1. hydrogen-terminated Ge(110) surface, reaction H* + H* → H2(g) (recombinative desorption) at two top atoms that face each other across a trough (Ge-H and Ge-H), 1.36 nm² cell: transition-state theory on rev-vdW-DF2//r2SCAN+rVV10 (remark: r2SCAN+rVV10 missed its lab check on barriers) log10[k(300 °C)/s⁻¹] 1.7, log10[k(400 °C)/s⁻¹] 3.7, log10[k(500 °C)/s⁻¹] 5.1
2. α-Al2O3 [R-3c], Ta on Al's site, charge +1, spin 1/2, about C1 symmetry, nucleus: Al with 6 O at 1.82 to 2.01 Å, 2.87 Å from the atom with the most spin: PBEsol on HSE06 geometries (remark: the isotropic part lacks core polarization) isotropic component of the aluminum-27 hyperfine interaction 20.9 MHz, ²⁷Al dipolar hyperfine coupling b (A_∥ = a_iso + 2b) 0.71 MHz
3. wurtzite AlN [P63mc], Ca on Al's site next to a vacancy of Al, net spin 1 μB at charge +1 and 0 μB at charge 0: hybrid DFT (HSE06) (remark: the same atoms are lower as another defect) ΔQ in the one-dimensional configuration coordinate diagram (+1/0) 1.45 amu^½ Å, max. atomic displacement, +1/0 0.12 angstrom
4. H interstitial in amorphous Sn-Zn-O (Sn:Zn = 1:1), 155-atom sample no. 6: HISS (remark: a learned potential made the glass; the activation energy is too high, to judge by measurements on In-Ga-Zn oxides) long-range diffusion barrier relative to the most stable site, q = +1 1.29 eV
5. hydroxylated α-cristobalite SiO2(101) (single silanols, 4.9 OH/nm²), band of the torsion of OH bonded to Si (one mode per cell) at the reacting site before the step O-HfI3* + NH3 → O-HfI2(NH2)* + HI (earlier: HfI4 binds at O-H and loses I as HI), 1.6 nm² cell: DFT-PBEsol (remark: not checked against measurements; rough, from few k-points) integrated IR absorption intensity per cell, summed over both in-plane polarisations 81 km/mol
6. amorphous-phase Ga2O3, O atom (bonded to 3 Ga; to 4 Ga without the defect; 2.85 Å from the defect) at an O vacancy holding two H (charge +2; as one H on metal and a hydroxyl; the missing O was bonded to 3 Ga; nearest metals Ga at 1.8 Å, Ga at 1.8 Å, Ga at 2.3 Å, Ga at 2.9 Å and Ga at 3.3 Å): DFT (r2SCAN) (remark: not checked against measurements; a learned potential made the glass; without the cell's charged background, about 0.2 eV higher per unit of positive charge; with the core hole its sign may differ) initial-state O 1s core-level shift (CLS) from the mean O binding energy in the defect-free film -0.04 eV, initial-state oxygen 1s core-electron binding energy minus that of the same atom without the defect 0.13 eV
7. uncovered 4H-SiC(11-20), etch step CCl4(g) → CCl3 (on 1 Si) + Cl (on 1 Si), where the CCl3 is held only through its Cl, with no bond from its C to the surface (CCl4 breaking its C-Cl bond), 1.07 nm² cell: RPBE//r2SCAN+rVV10 (remark: not checked against measurements) activation energy from the adsorbed state 0.02 eV, E_TS relative to the separated reactants 0.20 eV, E_a,overall (largest rise from any state to a later one) 0.20 eV
8. MgO [Fm-3m], B on Mg's site next to Sc on Mg's site, charge -1, spin 1/2, about Cs symmetry, nucleus: B with 1 O at 1.37 Å, 2 Mg at 2.33 Å and 1 Sc at 2.38 Å, part of the defect and with the most spin: hybrid DFT (HSE06) (remark: in a test radical the isotropic part was over 25% off the all-electron value) boron-11 hyperfine tensor eigenvalue closest to zero 207 MHz, intermediate-magnitude principal value of the ¹¹B hyperfine tensor 212 MHz, boron-11 HFC principal value (largest in magnitude) 321 MHz, core-polarization contribution to the ¹¹B isotropic hyperfine coupling constant -42.2 MHz
9. V_Al near the interface of coherently strained Al0.25Ga0.75N on GaN(0001), 6.1 Å into the Al0.25Ga0.75N from interface 2, the N face, (000-1), of GaN against Al0.25Ga0.75N, at a site bonded to 4 N: HISS (remark: one site in one model; not converged with the cell's size; the same calculation in HSE06 missed its lab check) effective U for charge state -2 0.35 eV
10. SiO2/Si(110) interface, added O atom (bonded to 2 Si at 1.60 to 1.61 Å with an angle of 160°; 2.2 Å into the amorphous SiO2 from the interface) at a Si dangling bond (backed by two O and one Si) with added O (charge -1; 1.8 Å into the amorphous SiO2 from the interface) in a stack: HSE06 ΔSCF (remark: atoms' shifts narrowly missed their lab check; one small model of the interface) O 1s binding energy shift relative to the average inside the defect-free amorphous SiO2 -1.02 eV
11. TaCl5 adsorbed on bare monoclinic HfO2(001), coverage 0.95 per nm², intact: RPBE-D3//r2SCAN+rVV10 (remark: not checked against measurements; the surface is metastable, as it has a lower form; at best metastable, as a reacted form is lower in r2SCAN+rVV10) energy of adsorption, negative when adsorption is favorable -2.37 eV
12. monoclinic IGZO [P2/m], Zn vacancy (VZn), with its cations ordered, net spin 0 μB at charge 0 and 1 μB at charge -1, in a metastable form at charge 0: HISS (remark: one charge is never the lowest (negative U); may be a broken-symmetry spin state; the carrier's state changes on the way, so the curve is extrapolated; the carrier changes its orbital on the way; from an extrapolated curve; such barriers missed their lab check, and real ones can be far lower) classical electron capture barrier at charge 0 from the configuration coordinate diagram 0.38 eV